compound & space group & system & functional & remark & result \\
\hline
clean MgO(100) & - & ligand transfer O* + PCl3 → O-PCl2* + Cl*, which hands Cl to a top Mg atom (originally bonded to 5 O), in-plane supercell area: 1.41 nm2 & r2SCAN+rVV10 & - & bond length of the newly formed Cl–Mg bond in the product state 2.37 Å; bond length of the newly formed P–O bond in the product state 1.61 Å \\
beta-gallium oxide & - & (Ti$_{\mathrm{Ga}}$–H$_{\mathrm{i}}$) defect complex, 6-fold O-coordinated Ga site, mean distance 2.00 Å, total magnetic moment 0 μB for q = +2 and 1 μB for q = +1, metastable configuration for q = +1 & HSE & the pair isn't bound at some charges; such barriers missed their lab check, and real ones can be far lower & classical thermal barrier for electron capture from the 1D configuration-coordinate model, starting charge state +2 0.00 eV; electron capture barrier from Marcus theory (initial charge state +2) 0.00 eV \\
GaN(0001) surface precovered with 3/4 ML OH and 1/4 ML H$_2$O atop Ga, with 5.7 HF per nm² then adsorbed & - & in-plane supercell area: 1.05 nm2 & r2SCAN+rVV10 & a rebuilt layer, which a real surface needn't reach; the polar slab has an unscreened field; the starting surface has a lower form & Bader charge before modification (mean), lifted surface Ga bonded to 2 added F 1.74 e; average Bader atomic charge after the modification, for lifted surface Ga bonded to 2 of the added F 2.10 e; mean d(Ga–N) of intact back bonds before modification (lifted surface Ga bearing 2 added F) 1.945 Å; d$_{avg}$ of uncleaved gallium–nitrogen back bonds once the surface is modified (lifted surface Ga carrying 2 added F) 2.048 Å \\
AlSb:Zn (F-43m, [Zn] = 1.1×10²¹ cm⁻³, 6.25% of the Al sublattice) & - & periodic dopant array, charge state q = 0, cell fixed to the undoped r2SCAN+rVV10 lattice, no SOC & r²SCAN & the same calculation in HSE06 missed its lab check & hole optical effective mass 0.437 m0; plasma energy E$_p$ without background dielectric screening 1.84 eV \\
rhombohedral lanthanum aluminate & - & Zn$_{\mathrm{Al}}$, defect charge of -1 & r²SCAN & - & q$_{Bader}$(O) averaged over 6 atoms 2.0 Å from the defect center -1.47 e; q$_{Bader}$(La) averaged over 2 atoms 3.2 Å from the defect center 2.15 e; q$_{Bader}$(La) averaged over 6 atoms 3.3 Å from the defect center 2.15 e; q$_{Bader}$(Al) averaged over 2 atoms 3.8 Å from the defect center 2.52 e \\
initially bare hexagonal La2O3(0001), after adsorbing 7.5 HF per nm² & - & 1.20 nm² cell & r2SCAN+rVV10 & a rebuilt layer, which a real surface needn't reach & E$_{vac}$(modified) − E$_{vac}$(unmodified), each relative to the potential deep in the slab -2.14 eV \\
polar orthorhombic (Pca21) Hf$_{0.5}$Zr$_{0.5}$O$_2$ with La on 12.5% of the cation sites and compensating vacancies on 3.12% of the O sites & - & (111) film under +2% biaxial strain, one quasirandom Hf$_{14}$Zr$_{14}$La$_4$O$_{62}$ supercell, lowest of the unconstrained polarization-reversal paths found, 32 f.u. reversed & HSE06 on r2SCAN+rVV10 geometries & the polar phase is strongly distorted; the saddle is unconfirmed & computed band gap (at the transition state) 5.12 eV \\
α-Al2O3 & R-3c & Ge on Al's site next to La on Al's site, charge +2, spin 1/2, about C1 symmetry, nucleus: Al with 6 O at 1.78 to 2.24 Å, 2.24 Å from the atom with the most spin & PBEsol on HSE06 geometries & - & ²⁷Al nuclear quadrupole coupling constant (NQCC) -8.18 MHz; local spin population from Voronoi analysis -0.002 electrons \\
3C-silicon carbide & - & (B$_{\mathrm{C}}$–H$_{\mathrm{i}}$) defect complex, 3C polytype, charge +1, spin 1/2, about C2v symmetry, nucleus: Si with 3 C at 1.87 to 1.88 Å and 1 B at 2.01 Å, 2.01 Å from the atom with the most spin, mean of 2 alike & r2SCAN on HSE06 geometries & probably depends on the cell's size; the isotropic part lacks core polarization & A$_{iso}$(²⁹Si) 5.35 MHz; silicon-29 dipolar hyperfine coupling constant (A∥ − A$_{iso}$)/2 -8.02 MHz \\
interstitial oxygen just below the rhodium (111) surface & - & 8 O adatoms per cell (14.2 nm⁻²), the most weakly bound one moved to its preferred site between 2.15 and 4.3 Å deep while the rest remain adsorbed & BEEF-vdW on rescaled rev-vdW-DF2 geometries & the same calculation in rev-vdW-DF2 missed its lab check on pure metals & energy relative to adsorbed O 1.72 eV \\
surface reaction H$_2$O_ads → OH_ads + H_ads on Ru(0001) with 5.9 × 10¹⁴ cm⁻² of preadsorbed C$_2$H$_5$ & - & periodic surface cell of 1.02 square nanometres & RPBE//rev-vdW-DF2 & not checked against measurements & reaction energy relative to isolated adsorbed species, without coadsorbate interactions 0.10 eV \\
Al(111) surface, no adsorbates or surface termination groups & - & reaction O2 → O* + O* (dissociative adsorption), 1.10 nm² simulation cell & rev-vdW-DF2//r2SCAN+rVV10 & not checked against measurements & energy change on going from the separated reactants to the product -8.50 eV; E$_{rxn}$ at the most stable site found (product vs. separated reactants) -9.17 eV \\
amorphous In-Zn mixed oxide with a molar In-to-Zn ratio of 1:5 & - & O atom (bonded to 1 In and 3 Zn; 3.07 Å from the defect) at an O vacancy holding one H (charge -1; as H on metal; the missing O was bonded to 4 Zn; nearest metals Zn at 1.7 Å, Zn at 1.8 Å, Zn at 1.9 Å, Zn at 2.1 Å and Zn at 3.2 Å) & r²SCAN & not checked against measurements; a learned potential made the glass; it may ionize in a larger cell; metals trap two of the electrons, and in HSE06 such forms are almost never as stable as charge +1; without the cell's charged background, about 0.2 eV higher per unit of positive charge; with the core hole its sign may differ & initial-state contribution to the O 1s binding energy shift from the average over O atoms in the defect-free film -0.04 eV; initial-state oxygen 1s core-electron binding energy minus that of the same atom without the defect 0.05 eV \\
F diffusion along the coincidence interface of Rh(111) with bcc Ta(110) & - & matched at 6:5 surface cells, rotated by 19.5°, Ta strained by -0.4% and -2.4% & RPBE & the same calculation in r2SCAN missed its lab check; an idealized interface; the defect probably lies lower away from the interface & F_i migration barrier, [$\bar{1}$01] direction 0.00 eV; F_i migration barrier, [1$\bar{2}$1] direction 2.07 eV \\
homogeneous gas reaction VOCl$_3$ + BCl$_3$ → V(BCl$_2$O)Cl$_4$ (addition route) & - & - & ωB97X-D3(BJ) & - & boron–chlorine distance across the broken bond in the product 3.44 Å; Mayer's bond order for the ruptured boron-chlorine bond in the reaction product 0.00; V–Cl internuclear separation for the product's new bond 2.16 Å; Mayer bond index for the V-Cl bond formed in the product 1.14; B–O internuclear separation for the product's new bond 1.35 Å; Mayer bond index for the B-O bond formed in the product 1.23 \\
Ge(100)-(2×1):Br with one Br per dimer atom & - & etch step (*Ge)2(*GeBr)GeBr + H2O(g) + H2O(g) → (*Ge)2(*GeBr)Ge(OH) + HBr(g) + H2O(g) (H2O replacing Br, with a second H2O as the proton's relay), lateral cell size: 1.28 nm² & r2SCAN+rVV10 & - & d(Ge–O) of the new bond in the product 1.78 Å \\